[r²SCAN] InCuIrHf (space group F-43m): hafnium 5d density of states at the Fermi energy per eV per hafnium atom = 0.91, iridium 5d density of states at the Fermi energy per eV per iridium atom = 0.45, copper 3d density of states at the Fermi energy per eV per copper atom = 0.21, indium 5s density of states at the Fermi energy per eV per indium atom = 0.033, indium 5p density of states at the Fermi energy per eV per indium atom = 0.40
[r²SCAN] Pd6AuZn5 (space group Immm): palladium 4d density of states at the Fermi energy per eV per palladium atom = 0.11, gold 5d density of states at the Fermi energy per eV per gold atom = 0.075, zinc 3d density of states at the Fermi energy per eV per zinc atom = 0.006
[r²SCAN] Sc3NSe (space group Cmcm): scandium 3d density of states at the Fermi energy per eV per scandium atom = 0.78, nitrogen 2p density of states at the Fermi energy per eV per nitrogen atom = 0.069, selenium 4p density of states at the Fermi energy per eV per selenium atom = 0.054
[r²SCAN] Ir6Ni5W (space group Immm): tungsten 5d density of states at the Fermi energy per eV per tungsten atom = 0.38, nickel 3d density of states at the Fermi energy per eV per nickel atom = 0.80, iridium 5d density of states at the Fermi energy per eV per iridium atom = 0.87
[r²SCAN] titanium tin carbide MAX phase: titanium 3d density of states at the Fermi energy per eV per titanium atom = 0.71, tin 5s density of states at the Fermi energy per eV per tin atom = 0.018, tin 5p density of states at the Fermi energy per eV per tin atom = 0.19, carbon 2p density of states at the Fermi energy per eV per carbon atom = 0.045
[r²SCAN] Rh4Sc3As4 (space group Immm): scandium 3d density of states at the Fermi energy per eV per scandium atom = 0.46, rhodium 4d density of states at the Fermi energy per eV per rhodium atom = 0.45, arsenic 4s density of states at the Fermi energy per eV per arsenic atom = 0.006, arsenic 4p density of states at the Fermi energy per eV per arsenic atom = 0.23
[r²SCAN] AgPd6Ba2Sb (space group C2/m): barium 5d density of states at the Fermi energy per eV per barium atom = 0.19, palladium 4d density of states at the Fermi energy per eV per palladium atom = 0.23, silver 4d density of states at the Fermi energy per eV per silver atom = 0.053, antimony 5s density of states at the Fermi energy per eV per antimony atom = 0.040, antimony 5p density of states at the Fermi energy per eV per antimony atom = 0.68
[r²SCAN] ZnRu4Ti3 (space group R-3m): titanium 3d density of states at the Fermi energy per eV per titanium atom = 0.48, ruthenium 4d density of states at the Fermi energy per eV per ruthenium atom = 0.52, zinc 3d density of states at the Fermi energy per eV per zinc atom = 0.041
[r²SCAN] SrAu5Ga2 (space group Immm): strontium 4d density of states at the Fermi energy per eV per strontium atom = 0.45, gold 5d density of states at the Fermi energy per eV per gold atom = 0.092, gallium 4s density of states at the Fermi energy per eV per gallium atom = 0.098, gallium 4p density of states at the Fermi energy per eV per gallium atom = 0.52
[r²SCAN] TiVCo2 (space group P4/mmm): titanium 3d density of states at the Fermi energy per eV per titanium atom = 0.54, vanadium 3d density of states at the Fermi energy per eV per vanadium atom = 1.48, cobalt 3d density of states at the Fermi energy per eV per cobalt atom = 0.30
[r²SCAN] HfTi5Ru4 (space group P4/mmm): hafnium 5d density of states at the Fermi energy per eV per hafnium atom = 0.72, titanium 3d density of states at the Fermi energy per eV per titanium atom = 0.50, ruthenium 4d density of states at the Fermi energy per eV per ruthenium atom = 0.13
[r²SCAN] AgMgCa (space group Pnma): calcium 3d density of states at the Fermi energy per eV per calcium atom = 0.53, silver 4d density of states at the Fermi energy per eV per silver atom = 0.025